DFT results

triclinic AsSCl (P1̄) was studied in AFQMC, where its E_coh equals 2.891 eV atom⁻¹.
Within AM05, rhombohedral Nb₅C₄N (R3̄m) (at 10 GPa) is found to have an electronic density of states near the Fermi level (within about 0.2 eV) of 0.372 states/eV per atom.
Within PBEsol, GaAl2P3 (Cc) is found to have a calculated band gap of 1.46 eV.
Within r2SCAN, triclinic CoIrSb₂O₈ (P1̄) (-0.75% biaxial strain in the (010) plane) is found to have a distance from oxygen to the furthest atom in its first coordination sphere of 2.097 Å and a lattice strain perpendicular to the (010) planes of 0.555 %.
cubic UPdZn₄ (F4̄3m) was studied in PBEsol, where its atomic volume equals 16.3 Å³ per atom.
Within PBEsol+DMFT, TiSe (Pnma) (-3.6% biaxial strain in the (001) plane) is found to have a long-time d-shell moment in the paramagnet (maximum over sites) of 0.187 μB, a max. d-shell μ_inst of 1.629 μB and a quasiparticle mass enhancement factor m*/m_b of 1.280.
Within PBEsol, hexagonal Mg₄IrNiIn₂ (P6̄m2) is found to have an electronic density of states near the Fermi level (within about 0.2 eV) of 0.541 states/eV per atom, a G_Hill of 30.51 GPa, an E_VRH of 81.44 GPa, a C11 of 147.1 GPa, a C12 of 94.77 GPa and a C13 of 37.97 GPa.
Within HSE06, spinel CdIn2O4 (Fd-3m) (at 12 GPa) is found to have a calculated band gap of 2.86 eV.
Within HSE06+D3(BJ), monoclinic MnIrO₄ (C2/m) (remark: doubtful) is found to have a largest atomic spin magnetic moment of 3.296 μB.
Within PBEsol, tetragonal Ta₂In₃ (P4/m) (remark: without LO-TO splitting) is found to have a highest-frequency Γ mode without LO–TO splitting of 179 cm-1.
Within r2SCAN, monoclinic carbon dioxide (CO₂) (C2/c) (at 3 GPa) is found to have an effective mass of electrons of 0.68 m_0.
Within LDA, cubic copper(I) tetracyanoborate (CuBC₄N₄) (P4̄3m) (remark: doubtful) is found to have a reciprocal of the direction-averaged inverse hole effective mass of 4.787 m_0.
orthorhombic Fe₅Co₆Pb (Immm) was studied in PBEsol+DMFT, where its long-time d-shell moment in the paramagnet (maximum over sites) equals 2.455 μB and its max. d-shell μ_inst equals 2.703 μB.
Ba2N6BrF (Pm) was studied in HSE12s, where its calculated band gap equals 5.25 eV.
tetragonal YZrN₂ (P4/mmm) was studied in PBEsol, where its B_0 equals 218 GPa.
Within r2SCAN+rVV10, triclinic C₁₂H₁₂Sb₂S₂ (P1̄) (at 3 GPa) is found to have a calculated band gap of 1.12 eV.